We ran PBEsol+DMFT on the VW3Cr4(110) surface (space group P4/mmm) (4.2 Å thick film) and found that its maximum long-time d-shell magnetic moment in the paramagnetic phase is 0.467 Bohr magnetons, its largest instantaneous d-shell magnetic moment is 2.065 Bohr magnetons and its quasiparticle mass enhancement is 1.301.
When the PdAu12In6(0001) surface (space group R-3) (8.0 Å thick film) is calculated with PET-OMAD-S (machine-learned potential), the specific surface energy is 0.61 J/m^2.
When the neutral H interstitial (H_i) in In5AlAs3Sb3 (space group Pm) (relative to the pure elements, supercell of 24 atoms) is calculated with LDA (remark: doubtful: it includes the strain energy of another functional's geometry), the energy of formation is 0.97 eV.
We ran PBEsol on Ge substituting for Ga in Y2Co2Ga (space group C2/m) (1 in 6) and found that its N(E) within ~0.4 eV of EF is 1.017 states/eV per atom, its degree of spin polarisation around EF is -11.11 % and its highest spin magnetic moment among all atomic sites is 0.442 Bohr magnetons.
When HfPd2In (space group P4/mmm) (under +1.6% of biaxial strain in the (001) plane (on the ordered crystal's own axes)) is calculated with PBEsol, the N(E) within ~0.4 eV of EF is 0.535 states/eV per atom.
When substitutional Sc on the Y site (Sc_Y) (6-fold site) in Y7FeI12 (space group R-3) (1 out of 14) is calculated with PBEsol+DMFT, the maximum long-time d-shell magnetic moment in the paramagnetic phase is 0.074 Bohr magnetons and the largest instantaneous d-shell magnetic moment is 1.664 Bohr magnetons.
When TiNiGe half-Heusler is calculated with r2SCAN, the volume is 14.8 A^3/atom.
We ran LDA on the (100) facet of gadolinium oxychloride (GdOCl) (space group P4/nmm) (9.7 Å thick film) and found that its magnetic moment is 2.33 μ_B/atom.
We ran r2SCAN on Au2Cu4Sn3Bi3 (space group P3m1) and found that its a-axis length is 4.344 angstrom and its unit-cell parameter c is 15.75 angstrom.
When ordered K2Na0.25Li0.75P (space group Imm2) is calculated with PET-OMat-S+D3(BJ) (machine-learned potential), the E_form is -0.36 eV atom⁻¹.
We ran PBEsol on a (110)-cut slab of NiFe (around 9 Å thick, {100} surface in the parent cubic setting, substitutional Co on the outermost Fe sites) and found that its magnetic moment is 1.48 μ_B/atom.
When the Ir3Sn4(10-11) surface (space group R-3m) (7.1 Å thick film) is calculated with PBEsol (remark: doubtful), the N(E) within ~0.2 eV of EF is 0.453 states/eV per atom.
We ran HSE06 on InGa3PAs3 (space group P1) and found that its a-axis length is 4.050 angstrom, its b-axis lattice constant is 7.023 angstrom, its unit-cell parameter c is 7.035 angstrom, its calculated density is 5.101 g/cm3, its mean nearest-neighbor separation is 2.444 angstrom and its closest atom–atom distance is 2.409 angstrom.
We ran PBEsol on RbAgGaF6 (space group C2) and found that its Debye temperature ΘD from the average sound velocity is 217.7 K.
Measurements on NiCo (Fm-3m) find a saturation moment per atom of 1.2 μB (extrapolated to 0 K and infinite field, magnetic induction). We ran r2SCAN on NiCo (space group P2/m) and found that its magnetic moment is 1.28 μ_B/atom.
We ran r2SCAN on ordered Cd0.8Zn0.2S0.2Te0.4Se0.4 (space group C2) and found that its electron band mass is 0.10 m_e.
When Fe4Pt5Ni (space group P4/mmm) is calculated with HSE06, the calculated E_gap is 0.00 eV.
We ran r2SCAN on substitutional Al on the Ga site (Al_Ga) in Zr5Co2Ga (space group I4/mcm) (1 out of 4) and found that its a-axis length is 7.199 angstrom, its unit-cell parameter c is 11.65 angstrom, its ⟨d⟩ from the doped site to its 10 NNs is 2.994 angstrom and its relative change in mean atomic volume is 0.370 %.
When ordered Ga0.75Al0.25P0.75As0.25 (space group Pm) is calculated with r2SCAN+rVV10+SOC, the calculated maximum bandgap in the neighbourhood of the Fermi energy is 1.512 eV and the calculated energy separation between the highest filled and lowest empty states is 1.512 eV.
When the (110) surface of Cs2TiF6 (space group Fm-3m) (6.4 Å film) is calculated with r2SCAN, the specific surface energy is 0.15 J/m^2.
We ran MACE-MPA-0 (machine-learned potential) on Cs2GeCl5Br (space group I4mm) and found that its Voigt–Reuss–Hill shear modulus is 4.68 GPa, its Young's modulus (Voigt–Reuss–Hill average) is 11.28 GPa, its elastic tensor component C11 is 12.90 GPa, its elastic tensor component C12 is 2.71 GPa, its elastic tensor component C13 is 3.06 GPa and its elastic tensor component C33 is 13.87 GPa.
We ran PBEsol on substitutional Eu on the Sr site (Eu_Sr) (next to 16 In) in Sr2AuIn7 (space group Cmm2) (1 out of 6) and found that its N(E) within ~0.4 eV of EF is 0.446 states/eV per atom, its degree of spin polarisation around EF is 32.14 %, its net μ_spin per cell is 6.91 Bohr magnetons and its highest spin magnetic moment among all atomic sites is 6.931 Bohr magnetons.
We ran r2SCAN on substitutional S on the N site (S_N) (site 3 of 3) in alpha-triphosphorus pentanitride (space group C2/c) (1 out of 30) and found that its net μ_spin per cell is 1 Bohr magnetons and its highest spin magnetic moment among all atomic sites is 0.125 Bohr magnetons.
When MoCrAs3P (space group Cm) is calculated with PET-OMat-S (machine-learned potential), the transverse acoustic velocity vT in polycrystalline form is 3.435 km/s and the Debye temperature ΘD from the average sound velocity is 453.3 K.